First-principles data

Within MEAM (force field), CSi<sub>3</sub> (P-4m2, No. 115) (strained +6.75% in shear between [100] and [001]) is found to have a strain energy per atom of 18.61 meV atom⁻¹ and a stress in shear of 5.797 GPa. rutile-type zirconium dioxide (+1% biaxial strain in (001), no Poisson relaxation) was studied in GGA-PBEsol, where its strain energy per atom equals 3.004 meV atom⁻¹ and its average in-plane normal stress (+ tensile, − compressive) equals 4.154 GPa. Within PET-OMat-S+D3(BJ) (machine-learned potential), jadeite (NaAlSi<sub>2</sub>O<sub>6</sub>) (C2/c, No. 15) (+0.75% (001) biaxial strain) is found to have a strain energy per atom of 0.960 meV atom⁻¹ and an average in-plane normal stress (+ tensile, − compressive) of 1.962 GPa. Within PBE+D3(BJ), ordered InTe<sub>0.5</sub>Se<sub>0.25</sub>S<sub>0.25</sub> (P3m1, No. 156) (under uniaxial strain of -1% in the [11-20] direction) is found to have a strain energy per atom of 0.578 meV atom⁻¹ and a stress along the uniaxial loading direction (positive for tension) of -0.489 GPa. Al<sub>2</sub>B<sub>3</sub>N<sub>2</sub>P<sub>3</sub> (Cm, No. 8) (under uniaxial strain of -1.5% in the [010] direction) was studied in MACE-MPA-0 (machine-learned potential), where its strain energy per atom equals 1.170 meV atom⁻¹ and its stress along the uniaxial loading direction (positive for tension) equals -1.997 GPa. Within PET-MAD-S 1.6 (machine-learned potential), tungsten mononitride (P6<sub>3</sub>mc, No. 186) (-1.2% (0001) biaxial strain) is found to have a strain energy per atom of 2.036 meV atom⁻¹ and an average in-plane normal stress (+ tensile, − compressive) of -2.109 GPa. Within PBE+D3(BJ), ordered Ge<sub>0.5</sub>Sn<sub>2.5</sub>N<sub>4</sub> (Pm, No. 6) (strained +4.5% in shear between [001] and [010]) is found to have a strain energy per atom of 0.580 meV atom⁻¹ and a stress in shear of 1.390 GPa. ordered TiS<sub>0.5</sub>SeTe<sub>0.5</sub> (P3m1, No. 156) (+3% biaxial strain in (0001), no Poisson relaxation) was studied in rev-vdW-DF2, where its strain energy per atom equals 15.63 meV atom⁻¹ and its average in-plane normal stress (+ tensile, − compressive) equals 3.579 GPa.